Calculated properties

formula, space group, case, method, remark, isotropic ²⁷Al hyperfine coupling a [MHz], axial ²⁷Al hyperfine coupling b (A∥ = a + 2b) [MHz]
wurtzite AlN, -, "complex formed by a zirconium-for-aluminum substitution and a titanium-for-aluminum substitution, charge +1, spin 1/2, about Cs symmetry, nucleus: Al with 4 N at 1.87 to 1.90 Å, 3.16 Å from the atom with the most spin, mean of 2 alike", DD-PBE0 on HSE06 geometries, the isotropic part lacks core polarization, 9.70, 0.87
α-Al2O3, R-3c, "interstitial Ta, charge 0, spin 1/2, about C1 symmetry, nucleus: Al with 5 O at 1.78 to 2.06 Å, 2.31 Å from the atom with the most spin", DD-PBE0 on HSE06 geometries, the isotropic part lacks core polarization, -18.4, 0.92